Computed values

We ran r2SCAN+rVV10 shifted to the HSE06 gap on AgBr4Cu2Tl (I222) and found that its refractive index at long wavelengths is 2.11, its electronic permittivity is 4.46, its refractive index at 589 nm is 2.20, its birefringence at long wavelengths is 0.060, its birefringence at 589 nm is 0.054 and its Abbe number is 17.